Simulation summary

| Compound | Space group | System | Theory | Remark | Result |
|---|---|---|---|---|---|
| AsNbSe2Te2 | P-6m2 | - | PBE+D3(BJ) | - | a-axis length 3.489 Å; c-axis lattice parameter 13.38 Å; mass per unit volume 6.837 g cm⁻³; mean distance to the closest neighbouring atom 2.725 Å |
| NbSiC2 | P3m1 | - | WC | - | electronic DOS in a window of about ±0.4 eV centered on the Fermi energy 0.320 states/eV per atom |
| RuGa | Pm-3m | same cell size and shape as RuSi | PET-OMAD-S (machine-learned potential) | without LO-TO splitting | highest optical phonon frequency at Γ 268 cm⁻¹ |
| Ge5Sn | I-4m2 | - | GGA-PBE | - | V/N 26.1 Å^3/atom |
| TiF | P42/mmc | at 10 GPa | MACE-MPA-0 (machine-learned potential) | doubtful: it relaxed to a cell whose proportions differ from the given one's by over 8% | V/N 12.1 Å^3/atom |
| Hf3Nb3Al2C4 | P3m1 | at p = 2 GPa | SevenNet-0 (machine-learned potential) | - | V/N 14.4 Å^3/atom |
| ordered CoGe0.5Si0.5 | Pmma | - | PET-OMat-S (machine-learned potential) | - | ΔEf -0.19 eV/atom |
| Mg4HfSnSi2N8 | P1 | same cell size and shape as Mg4SnGeSi2N8 | GGA-PBEsol | - | conduction-band effective mass 0.35 m_e |